First-principles data

Compound, System, Functional, Remark, Result
a 2-atom Bi cluster on bare β-Si3N4(0001), lowest heaped or upright form, r2SCAN+rVV10, "the surface is metastable, as it has a lower form", "d_min(Bi-Bi) in the cluster 2.63 Å; shortest interatomic distance to N in the surface 2.51 Å; sum of the Bader charges of the cluster atoms 0.26 e; μ_spin(cluster), Hirshfeld 0.0 μ_B; cluster–support adhesion energy, E_adh (gas-phase cluster fixed in the adsorbed geometry as reference, positive for binding) 1.30 eV"
"a 5-atom Bi cluster on hydroxylated α-Al2O3(0001), with 15.3 bridging OH per nm²", lowest heaped or upright form, r2SCAN+rVV10, -, "d_min(Bi-Bi) in the cluster 3.00 Å; shortest interatomic distance to O in the surface 2.93 Å; sum of the Bader charges of the cluster atoms 0.08 e; μ_spin(cluster), Hirshfeld 0.9 μ_B; cluster–support adhesion energy, E_adh (gas-phase cluster fixed in the adsorbed geometry as reference, positive for binding) 0.89 eV"
Bi ad-cluster of 5 atoms on Ag(111), lowest-energy structure lying parallel to the surface, r2SCAN+rVV10, -, "d_min(Bi-Bi) in the cluster 3.06 Å; shortest interatomic distance to Ag in the surface 2.90 Å; sum of the Bader charges of the cluster atoms 0.41 e; μ_spin(cluster), Hirshfeld 0.0 μ_B; cluster–support adhesion energy, E_adh (gas-phase cluster fixed in the adsorbed geometry as reference, positive for binding) 7.01 eV"